| crystal | symmetry | case | theory | remark | substitution energy [eV] |
|---|---|---|---|---|---|
| O1 Sc1 Y3 | R-3m, #166 | C substituting for O, on 1 of 7 sublattice sites | r2SCAN+rVV10 | doubtful: it includes the strain energy of another functional's geometry | 5.42 |
| Hf1 Mo1 N4 Zr2 | P3m1, #156 | Ti substituting for Hf, on 1 of 4 sublattice sites | r2SCAN+SOC | doubtful: it includes the strain energy of another functional's geometry | -0.06 |
| La1 Se8 Zr4 | R-3m, #166 | S substituting for Se (3-fold site), on 1 of 16 sublattice sites | r2SCAN | - | -0.36 |
| 4Hb-TaSe2 | P63/mmc | Ru substituting for Ta (site 2 of 2), 1 in 12 | HSE06+D3(BJ) | - | 0.64 |
| C1 I2 Y2 | - | Hf substituting for Y in a sheet, on 1 of 14 sublattice sites | r2SCAN | - | 0.60 |
| Lu2 O5 Si1 | P21/c, #14 | S substituting for O (site 2 of 5), on 1 of 20 sublattice sites | vdW-DF | doubtful: it includes the strain energy of another functional's geometry | 3.48 |
| AgNCO | P21/m | Ni substituting for Ag, 1 in 8 | HSE06 | doubtful: it includes the strain energy of another functional's geometry | -0.33 |
| As1 Cu1 Li2 S4 | I-42m, #121 | Ni substituting for Li, on 1 of 8 sublattice sites | LDA | doubtful: it includes the strain energy of another functional's geometry | 1.82 |
| Cd1 Te2 Zn1 | R3m, #160 | Sb substituting for Zn, on 1 of 7 sublattice sites | vdW-DF-cx | doubtful: it includes the strain energy of another functional's geometry | 1.93 |
| A15 Mo3Si | Pm-3n | W substituting for Si, 1 in 8 | HSE06 | doubtful: it includes the strain energy of another functional's geometry | 2.67 |
| 4H-Ge | P63/mmc | Cd substituting for Ge (site 2 of 2), 1 in 72 | r2SCAN+rVV10 | doubtful | 1.33 |
| Ni3B | Cmcm | Co substituting for Ni (14-fold site), 1 in 18 | r2SCAN | - | 0.26 |